Task: estimate the PBE+D3(BJ) result for ZrTiCl₈ (P2).
Answer: lowest zone-center optical phonon frequency (negative if imaginary) 45.10 cm^-1, mean electronic dielectric constant ε∞ 3.649 and n_avg (long-wavelength limit, mean over directions) 1.910

Q: What does PET-OMat-S+D3(BJ) (machine-learned potential) give for Hg2NBr (R3m) (at 2 GPa)?
A: The lowest zone-center optical phonon frequency (negative if imaginary) is 19.21 cm^-1.

Q: What does r2SCAN give for InAlAsBi (P3m1)?
A: The lowest zone-center optical phonon frequency (negative if imaginary) is 31.97 cm^-1.

Task: estimate the PBEsol result for Li2Ni3Ga (R-3m).
Answer: lowest zone-center optical phonon frequency (negative if imaginary) 100.0 cm^-1

Q: What does MACE-MPA-0 (machine-learned potential) give for As₂AlNP₂ (P3m1) (remark: doubtful: it relaxed to a cell whose proportions differ from the given one's by over 8%)?
A: The lowest zone-center optical phonon frequency (negative if imaginary) is 34.01 cm^-1.

Q: What does MACE-MPA-0 (machine-learned potential) give for BVC2 (R3m)?
A: The lowest zone-center optical phonon frequency (negative if imaginary) is 98.00 cm^-1.

Q: What does PBEsol give for SnSiO₄ (I4̄) ((110) in-plane biaxial strain of +0.5%)?
A: The lowest zone-center optical phonon frequency (negative if imaginary) is 117.2 cm^-1, the mean electronic dielectric constant ε∞ is 2.623 and the n_avg (long-wavelength limit, mean over directions) is 1.619.

Q: What does PET-OMat-S (machine-learned potential) give for CaLuB₆C₆ (R3m) (remark: doubtful: it relaxed to a cell whose proportions differ from the given one's by over 8%)?
A: The lowest zone-center optical phonon frequency (negative if imaginary) is 69.44 cm^-1.

Task: estimate the PET-MAD-S 1.6 (machine-learned potential) result for TaPtSi₂ (Pmn2₁).
Answer: lowest zone-center optical phonon frequency (negative if imaginary) 81.96 cm^-1

Q: What does MACE-MPA-0 (machine-learned potential) give for Mo₂Co (Fm3̄m)?
A: The lowest zone-center optical phonon frequency (negative if imaginary) is 141.7 cm^-1.

Task: estimate the MEAM (force field) result for FeCoNi₆ (R3̄m).
Answer: lowest zone-center optical phonon frequency (negative if imaginary) 97.55 cm^-1

Q: What does PBE+D3(BJ) give for GaAlAsSb (P3m1) (+1.6% uniaxial strain parallel to [0001])?
A: The lowest zone-center optical phonon frequency (negative if imaginary) is 50.38 cm^-1.

Q: What does PBE give for InGaPSb (P222₁) (cell parameters taken from InGaAsSb)?
A: The lowest zone-center optical phonon frequency (negative if imaginary) is 52.76 cm^-1.

Q: What does PBE give for RuSbAs (Pmn2₁)?
A: The lowest zone-center optical phonon frequency (negative if imaginary) is 93.35 cm^-1.

In experiments on unstrained H2O (ice, P63/mmc), the electronic permittivity is 1.72 (optical value).
Q: What does PBE+D3(BJ) give for ice VIII (water) ((001) in-plane biaxial strain of +0.5%)?
A: The lowest zone-center optical phonon frequency (negative if imaginary) is 186.7 cm^-1 and the mean electronic dielectric constant ε∞ is 2.436.

Task: estimate the PBE result for LiAlC (P6₃/mmc).
Answer: lowest zone-center optical phonon frequency (negative if imaginary) -106.2 cm^-1, mean electronic dielectric constant ε∞ 9.747 and n_avg (long-wavelength limit, mean over directions) 3.122

Task: estimate the PBEsol result for Sr₂ScTaO₆ (C2/c) ((001) in-plane biaxial strain of +1%).
Answer: lowest zone-center optical phonon frequency (negative if imaginary) -54.39 cm^-1

Task: estimate the PBE+D3(BJ) result for an isolated sheet of diindium tritelluride (In₂Te₃).
Answer: lowest zone-center optical phonon frequency (negative if imaginary) -47.67 cm^-1

Q: What does PBEsol give for Cs₂AgScF₆ (Fm3̄m) (cell parameters taken from Cs₂AgGaF₆)?
A: The lowest zone-center optical phonon frequency (negative if imaginary) is 74.79 cm^-1.

Q: What does PBE give for In₂AlP₂As (P3m1) (P = 2 GPa)?
A: The lowest zone-center optical phonon frequency (negative if imaginary) is 48.18 cm^-1.

Task: estimate the PBEsol result for InGaAs₂ (P3m1) (cell parameters taken from InGaP₂).
Answer: lowest zone-center optical phonon frequency (negative if imaginary) 24.88 cm^-1

Q: What does SevenNet-0 (machine-learned potential) give for BaPbHf₂O₆ (Amm2)?
A: The lowest zone-center optical phonon frequency (negative if imaginary) is 29.71 cm^-1.

Q: What does PET-OMAD-S (machine-learned potential) give for silicon-III?
A: The lowest zone-center optical phonon frequency (negative if imaginary) is 112.7 cm^-1.

Q: What does PET-OMat-S (machine-learned potential) give for FeCoPtNi₅ (P4/mmm)?
A: The lowest zone-center optical phonon frequency (negative if imaginary) is 116.3 cm^-1.

Task: estimate the PET-OMat-S (machine-learned potential) result for HfW₂TiO₈ (P2/m) (remark: doubtful: it relaxed to a cell whose proportions differ from the given one's by over 8%).
Answer: lowest zone-center optical phonon frequency (negative if imaginary) -313.2 cm^-1

Task: estimate the PBE result for zinc-blende ZnS (F-43m) (+0.5% biaxial strain in the (001) plane).
Answer: lowest zone-center optical phonon frequency (negative if imaginary) 272.8 cm^-1

Q: What does PET-OMat-S (machine-learned potential) give for Sr₂ZrPbO₆ (P4/mmm)?
A: The lowest zone-center optical phonon frequency (negative if imaginary) is -174.6 cm^-1.

Q: What does SevenNet-0 (machine-learned potential) give for ScCdInO₄ (R3m)?
A: The lowest zone-center optical phonon frequency (negative if imaginary) is 55.68 cm^-1.

Task: estimate the PBEsol result for lanthanum yttrium oxide (LaYO₃) (P3m1) (P = 7.5 GPa).
Answer: lowest zone-center optical phonon frequency (negative if imaginary) 130.7 cm^-1 and mean electronic dielectric constant ε∞ 4.784

Q: What does MACE-MPA-0 (machine-learned potential) give for Ti₃VO₆ (R3)?
A: The lowest zone-center optical phonon frequency (negative if imaginary) is 128.2 cm^-1.

Q: What does PBEsol give for CdZnSeTe (P3m1) ((0001) in-plane biaxial strain of -0.5%)?
A: The lowest zone-center optical phonon frequency (negative if imaginary) is 34.30 cm^-1.

Task: estimate the MACE-MPA-0 (machine-learned potential) result for an isolated sheet of tin(IV) selenide (SnSe₂) (+1.5% in-plane biaxial strain).
Answer: lowest zone-center optical phonon frequency (negative if imaginary) 111.0 cm^-1